DFT results

Task: estimate the r²SCAN+rVV10 result for monoclinic yttrium platinum selenide (Y2PtSe5) (space group C2/m, no. 12).
Answer: net magnetic moment 0.0 μB per atom

Q: What does r2SCAN give for orthorhombic ZrTiCr2SnGe (space group Pmc2_1, no. 26)?
A: The net magnetic moment is 0.1 μB per atom.

Q: What does r2SCAN give for monoclinic iron cobalt germanide (FeCoGe2) (space group C2/m, no. 12)?
A: The net magnetic moment is 0.0 μB per atom.

Q: What does r²SCAN+U give for Ba3Mn2O8 (space group R-3m)?
A: The net magnetic moment is 0.0 μB per atom.

Task: estimate the r²SCAN+U result for cubic scandium molybdenum oxide (ScMo3O6) (space group Ia-3, no. 206).
Answer: net magnetic moment 0.0 μB per atom

Q: What does r2SCAN give for triclinic gallium boride (Ga7B3) (space group P-1, no. 2)?
A: The net magnetic moment is 0.0 μB per atom.

Task: estimate the r2SCAN result for hexagonal cobalt palladium carbide (Co6Pd3C) (space group P6_3/mmc, no. 194).
Answer: net magnetic moment 1.2 μB per atom

Q: What does r2SCAN give for tetragonal palladium rhodium selenide (Pd7RhSe8) (space group P-4, no. 81)?
A: The net magnetic moment is 0.0 μB per atom.

Task: estimate the r²SCAN+U+rVV10 result for cubic thallium titanium oxide (Tl2Ti2O7) (space group Fd-3m, no. 227).
Answer: net magnetic moment 0.0 μB per atom

Q: What does r2SCAN give for Ca2Cu5N3 (space group Pmm2)?
A: The net magnetic moment is 0.0 μB per atom.

Task: estimate the r²SCAN+U result for CuCdO2 (space group P2/c).
Answer: net magnetic moment 0.0 μB per atom

Task: estimate the r2SCAN result for orthorhombic lanthanum scandium germanide (La3ScGe3) (space group Cmce, no. 64) (remark: the magnetic order is undecided).
Answer: net magnetic moment 0.1 μB per atom

Q: What does r²SCAN+rVV10 give for trigonal manganese gallium aluminum sulfide (MnGaAlS4) (space group P3m1, no. 156)?
A: The net magnetic moment is 0.0 μB per atom.

Task: estimate the r2SCAN result for monoclinic HoMnFeSiC (space group C2/m, no. 12) (remark: 4f moments left out).
Answer: net magnetic moment 0.0 μB per atom

Q: What does r²SCAN+rVV10 give for Y3(C6N9)(CN2)3 (space group C2/m)?
A: The net magnetic moment is 0.0 μB per atom.

Task: estimate the r²SCAN+rVV10 result for monoclinic gallium tin oxide (Ga2Sn2O5) (space group C2/m, no. 12).
Answer: net magnetic moment 0.0 μB per atom